According to RPBE//r2SCAN+rVV10, a full inhibitor layer of trimethoxy(propyl)silane (bound by Si(nPr)(OMe)3 → SiC5H13O2* + CH2O* + ½ H2) on bare Mo(110) (1.54 nm² cell, 2.0 molecules per nm²) (remark: r2SCAN+rVV10 missed its lab check on layers' densities and losses; the first product reacted further) has a mean reaction energy per molecule of 0.36 eV and a reaction energy of putting back the most weakly held molecule of 0.80 eV.
According to ωB97M-V//r2SCAN+rVV10, a full inhibitor layer of butanethiol (bound by BuSH + OH* → C4H9S* + H2O) on hydroxylated monoclinic ZrO2(-111), with 4.5 bridging OH per nm² (1.33 nm² cell, 3.0 molecules per nm²) (remark: r2SCAN+rVV10 missed its lab check on layers' densities and losses) has a mean reaction energy per molecule of -0.29 eV and a reaction energy of putting back the most weakly held molecule of -0.06 eV.
According to optB88-vdW//r2SCAN+rVV10, a full inhibitor layer of acetone (bound by acetone → C3H5O* + ½ H2) on clean (110) surface of tungsten (in-plane cell area 1.48 nm², areal density of 4.7 molecules/nm²) (remark: r2SCAN+rVV10 missed its lab check on layers' densities and losses) has a mean reaction energy per molecule of -1.48 eV and a reaction energy of putting back the most weakly held molecule of -0.90 eV.
According to r2SCAN+rVV10, a full inhibitor layer of butanethiol (bound by BuSH → C4H9S* + H*) on adsorbate-free (111) surface of CoSi2 whose outermost trilayer is Si-Co-Si (in-plane cell area 1.10 nm², areal density of 3.6 molecules/nm²) (remark: this method missed its lab check on layers' densities and losses) has a mean reaction energy per molecule of -2.25 eV and a reaction energy of putting back the most weakly held molecule of -1.89 eV.
According to optB88-vdW//r2SCAN+rVV10, a full inhibitor layer of 1-hexyne (bound by BuCCH → C6H9* + ½ H2) on clean TiN(100) (in-plane cell area 1.78 nm², areal density of 5.6 molecules/nm²) (remark: r2SCAN+rVV10 missed its lab check on layers' densities and losses; its electronic state is in doubt; the full layer is unfavourable at 200 °C and 100 Pa) has a mean reaction energy per molecule of -0.78 eV and a reaction energy of putting back the most weakly held molecule of -0.76 eV.
According to RPBE//r2SCAN+rVV10, a full inhibitor layer of bis(dimethylamino)dimethylsilane (bound by SiMe2(NMe2)2 + H* → SiC4H12N* + C2H7N) on model ruthenium native oxide, disordered RuO2 on Ru(0001), OH density 3.8 per nm² (in-plane cell area 1.57 nm², areal density of 1.9 molecules/nm²) (remark: r2SCAN+rVV10 missed its lab check on layers' densities and losses; its electronic state is in doubt; one patch of a glass that a learned potential made) has a mean reaction energy per molecule of 0.05 eV and a reaction energy of putting back the most weakly held molecule of 0.20 eV.
According to optB88-vdW//r2SCAN+rVV10, a full inhibitor layer of trimethoxy(propyl)silane (bound by Si(nPr)(OMe)3 → SiC6H15O3* + ½ H2) on clean (111) surface of copper (in-plane cell area 1.48 nm², areal density of 2.0 molecules/nm²) (remark: r2SCAN+rVV10 missed its lab check on layers' densities and losses; the full layer is bonded otherwise than a lone molecule; the full layer is unfavourable at 200 °C and 100 Pa; this layer may not form) has a mean reaction energy per molecule of -0.12 eV and a reaction energy of putting back the most weakly held molecule of -0.15 eV.
According to r2SCAN+rVV10, a full inhibitor layer of pentanenitrile (bound by BuCN + H* → C5H10N*) on amorphous HfO2 with 6.7 OH per nm² (1.19 nm² cell, 3.3 molecules per nm²) (remark: this method missed its lab check on layers' densities and losses; one patch of a glass that a learned potential made; this layer may not form) has a mean reaction energy per molecule of -1.41 eV and a reaction energy of putting back the most weakly held molecule of -1.31 eV.
According to rev-vdW-DF2//r2SCAN+rVV10, a full inhibitor layer of trimethoxy(propyl)silane (bound by Si(nPr)(OMe)3 → SiC5H13O2* + CH3O*) on amorphous MoO3 with 4.1 OH per nm² (a model of molybdenum's native oxide) (1.46 nm² cell, 1.4 molecules per nm²) (remark: r2SCAN+rVV10 missed its lab check on layers' densities and losses; not fully relaxed; one patch of a glass that a learned potential made; the reference surface relaxed to a lower form) has a mean reaction energy per molecule of -0.97 eV and a reaction energy of putting back the most weakly held molecule of -1.15 eV.
At the HSE06-D3(BJ)//r2SCAN+rVV10 level, a full inhibitor layer of pentanenitrile (bound by BuCN + H* → C5H10N*) on amorphous Al2O3 with 7.2 OH per nm² (1.11 nm² cell, 4.5 molecules per nm²) (remark: r2SCAN+rVV10 missed its lab check on layers' densities and losses; one patch of a glass that a learned potential made; sensitive to the site; the slab has a lower form; this layer may not form) shows a mean reaction energy per molecule of -1.21 eV and a reaction energy of putting back the most weakly held molecule of -0.80 eV.
At the optB88-vdW//r2SCAN+rVV10 level, a full inhibitor layer of (tert-butyl)(dimethylamino)dimethylsilane (bound by SiMe2(tBu)(NMe2) + H* → SiC6H15* + C2H7N) on amorphous SiO2 with 4.1 OH per nm² (1.45 nm² cell, 2.1 molecules per nm²) (remark: r2SCAN+rVV10 missed its lab check on layers' densities and losses; one patch of a glass that a learned potential made; the slab has a lower form) shows a mean reaction energy per molecule of -1.14 eV and a reaction energy of putting back the most weakly held molecule of -0.95 eV.
At the optB88-vdW//r2SCAN+rVV10 level, a full inhibitor layer of butylamine (bound by BuNH2 → C4H10N* + ½ H2) on clean (0001) surface of ruthenium (in-plane cell area 1.57 nm², areal density of 2.5 molecules/nm²) (remark: r2SCAN+rVV10 missed its lab check on layers' densities and losses) shows a mean reaction energy per molecule of -0.96 eV and a reaction energy of putting back the most weakly held molecule of -0.79 eV.
According to r2SCAN+rVV10, a full inhibitor layer of pivalic acid (bound by tBuCOOH + NH2* → C5H9O2* + NH3) on NH2/NH-terminated amorphous Si3N4 (4.3 NH2/nm², 4.3 NH/nm²) (in-plane cell area 1.16 nm², areal density of 3.4 molecules/nm²) (remark: this method missed its lab check on layers' densities and losses; one patch of a glass that a learned potential made; the slab has a lower form) has a mean reaction energy per molecule of -0.64 eV and a reaction energy of putting back the most weakly held molecule of -0.38 eV.
At the rev-vdW-DF2//r2SCAN+rVV10 level, a full inhibitor layer of butylphosphonic acid (bound by BuPO3H2 → PC4H10O3* + H*) on w-CoO(0001) with a bridging OH density of 5.7 × 10¹⁴ cm⁻² (Co native oxide model) (in-plane cell area 1.40 nm², areal density of 2.8 molecules/nm²) (remark: r2SCAN+rVV10 missed its lab check on layers' densities and losses; some protons have moved; this method nearly closes the oxide's gap) shows a mean reaction energy per molecule of -2.78 eV.
At the rev-vdW-DF2//r2SCAN+rVV10 level, a full inhibitor layer of butanethiol (bound by BuSH + OH* → C4H9S* + H2O) on Cu2O(100) with a bridging OH density of 5.6 nm⁻², as a model of the native oxide on Cu (in-plane cell area 1.43 nm², areal density of 5.6 molecules/nm²) (remark: r2SCAN+rVV10 missed its lab check on layers' densities and losses) shows a mean reaction energy per molecule of -1.25 eV and a reaction energy of putting back the most weakly held molecule of -1.42 eV.
According to r2SCAN+rVV10, a full inhibitor layer of butanal (bound by butanal + H* → C4H9O*) on dimerized Si(100)-(2×1) surface saturated with one H atom per dimer atom (in-plane cell area 1.18 nm², areal density of 6.8 molecules/nm²) (remark: this method missed its lab check on layers' densities and losses; this layer may not form) has a mean reaction energy per molecule of -1.90 eV and a reaction energy of putting back the most weakly held molecule of -1.83 eV.
At the optB88-vdW//r2SCAN+rVV10 level, a full inhibitor layer of pyridine (bound by pyridine → pyridine*) on a-Ta2O5 with a surface OH coverage of 4.7 per nm² (in-plane cell area 1.27 nm², areal density of 1.6 molecules/nm²) (remark: r2SCAN+rVV10 missed its lab check on layers' densities and losses; one more molecule would fit; one patch of a glass that a learned potential made; the slab has a lower form) shows a mean reaction energy per molecule of -1.48 eV and a reaction energy of putting back the most weakly held molecule of -1.35 eV.
According to r2SCAN+rVV10, a full inhibitor layer of 3-hexyne (bound by hexyne + H* → C6H11*) on amorphous WO3, OH coverage 4.1 nm⁻² (native WOx model) (in-plane cell area 1.46 nm², areal density of 2.7 molecules/nm²) (remark: this method missed its lab check on layers' densities and losses; one patch of a glass that a learned potential made) has a mean reaction energy per molecule of -1.70 eV and a reaction energy of putting back the most weakly held molecule of -1.43 eV.
According to RPBE//r2SCAN+rVV10, a full inhibitor layer of acetic acid (bound by AcOH → C2H3O2* + ½ H2) on bare Co(0001) (1.47 nm² cell, 6.8 molecules per nm²) (remark: r2SCAN+rVV10 missed its lab check on layers' densities and losses) has a mean reaction energy per molecule of 0.24 eV and a reaction energy of putting back the most weakly held molecule of 1.12 eV.
According to optB88-vdW//r2SCAN+rVV10, a full inhibitor layer of pyridine (bound by pyridine → C5H4N* + H*) on bare C54-phase TiSi2(001) (in-plane cell area 1.57 nm², areal density of 3.8 molecules/nm²) (remark: r2SCAN+rVV10 missed its lab check on layers' densities and losses; the slab has a lower form) has a mean reaction energy per molecule of -1.42 eV and a reaction energy of putting back the most weakly held molecule of -0.82 eV.
According to rev-vdW-DF2//r2SCAN+rVV10, a full inhibitor layer of aniline (bound by aniline → aniline*) on clean (111) surface of platinum (in-plane cell area 1.67 nm², areal density of 1.8 molecules/nm²) (remark: r2SCAN+rVV10 missed its lab check on layers' densities and losses) has a mean reaction energy per molecule of -1.90 eV and a reaction energy of putting back the most weakly held molecule of -1.43 eV.
At the rev-vdW-DF2//r2SCAN+rVV10 level, a full inhibitor layer of butanethiol (bound by BuSH + OH* → C4H9S* + H2O) on amorphous InGaZnO4 with 6.9 OH per nm² (1.16 nm² cell, 5.2 molecules per nm²) (remark: r2SCAN+rVV10 missed its lab check on layers' densities and losses; one patch of a glass that a learned potential made; the slab has a lower form) shows a mean reaction energy per molecule of -0.48 eV and a reaction energy of putting back the most weakly held molecule of -0.12 eV.
At the ωB97M-V//r2SCAN+rVV10 level, a full inhibitor layer of (dimethylamino)trimethylsilane (bound by SiMe3(NMe2) + H* → SiC3H9* + C2H7N) on Ge(100)-(2×1), with one H on each dimer atom (1.28 nm² cell, 3.1 molecules per nm²) (remark: r2SCAN+rVV10 missed its lab check on layers' densities and losses; the full layer is unfavourable at 200 °C and 100 Pa; this layer may not form) shows a mean reaction energy per molecule of 0.04 eV and a reaction energy of putting back the most weakly held molecule of 0.32 eV.